First-principles data

rubidium yttrium beryllium fluoride (RbYBe$_2$F$_8$) (C2/m)
functional: r2SCAN shifted to the HSE06 gap
n (E ∥ b, λ = 589 nm): 1.36
n (λ = 589 nm, E at 8° to a): 1.36
589 nm index of refraction with vibration direction nearly normal to (001): 1.37

SrMgSF$_2$ (P4mm)
functional: r2SCAN shifted to the HSE06 gap
refractive index for 589 nm light polarised normal to the c axis: 1.82
RI at 589 nm (along c): 1.77

C$_{38}$H$_{38}$O$_4$ (P-1)
functional: r2SCAN+rVV10 shifted to the HSE06 gap
index of refraction at 589 nm for light polarized 17° from the c-axis: 1.64
principal refractive index at 589 nm (48° from b): 1.91
n (λ = 589 nm, E at 38° to a): 1.98

SmGdO$_2$Se (P3m1)
functional: r2SCAN shifted to the HSE06 gap
refractive index for 589 nm light polarised normal to the c axis: 2.32
RI at 589 nm (along c): 2.36

rubidium actinium protactinium selenide (Rb$_3$Ac$_3$PaSe$_8$) (R-3m)
functional: r2SCAN+rVV10 shifted to the HSE06 gap
refractive index for 589 nm light polarised normal to the c axis: 2.20
RI at 589 nm (along c): 2.06

SrReO3 (C2/m)
functional: r2SCAN shifted to the HSE06 gap
n (E ∥ b, λ = 589 nm): 2.23
n (λ = 589 nm, E at 22° to a): 2.32
index of refraction at 589 nm for light polarized 36° from the c-axis: 2.82

Pt3Rb2Se6U (#69)
functional: r2SCAN+rVV10 shifted to the HSE06 gap
a-axis refractive index at 589 nm: 2.86
n (E ∥ b, λ = 589 nm): 2.65
RI at 589 nm (along c): 2.86

xilingolite (Pb$_3$Bi$_2$S$_6$)
functional: r2SCAN+rVV10 shifted to the HSE06 gap
589 nm index of refraction with vibration direction nearly normal to (001): 4.06
n (λ = 589 nm, E at 9° to a): 4.50
n (E ∥ b, λ = 589 nm): 4.96

Rb-Bi compound RbBi (P2$_1$/c)
functional: r2SCAN+rVV10 shifted to the HSE06 gap
n (λ = 589 nm, E at 27° to a): 2.88
index of refraction at 589 nm for light polarized 51° from the c-axis: 3.47
n (E ∥ b, λ = 589 nm): 3.79

Cu$_2$HgSiS$_4$ (I-42m)
functional: r2SCAN shifted to the HSE06 gap
refractive index for 589 nm light polarised normal to the c axis: 3.07
RI at 589 nm (along c): 2.85

Cu3NbSeS3 (R3m)
functional: r2SCAN shifted to the HSE06 gap
refractive index for 589 nm light polarised normal to the c axis: 2.78
RI at 589 nm (along c): 2.83

RbSnVCl6 (P312)
functional: r2SCAN+U+rVV10 shifted to the HSE06 gap
refractive index for 589 nm light polarised normal to the c axis: 1.15
RI at 589 nm (along c): 1.81

BiPdTeO6 (P-31c)
functional: r2SCAN shifted to the HSE06 gap
refractive index for 589 nm light polarised normal to the c axis: 2.47
RI at 589 nm (along c): 2.51

rubidium magnesium aluminum antimonide (RbMgAlSb$_2$) (C2/m)
functional: r2SCAN+rVV10 shifted to the HSE06 gap
index of refraction at 589 nm for light polarized 54° from the c-axis: 3.33
n (E ∥ b, λ = 589 nm): 3.50
n (λ = 589 nm, E at 23° to a): 3.66

cesium promethium titanium selenide (CsPmTiSe$_4$) (P2$_1$/m)
functional: r2SCAN+rVV10 shifted to the HSE06 gap
refractive index along c* at a wavelength of 589 nm: 2.54
n (E ∥ b, λ = 589 nm): 2.70
a-axis refractive index at 589 nm: 2.73

vanadium dioxide (P-1)
functional: r2SCAN+U shifted to the HSE06 gap
principal refractive index at 589 nm (48° from b): 2.50
n (λ = 589 nm, E at 21° to a): 2.59
principal refractive index at 589 nm (61° from b): 3.10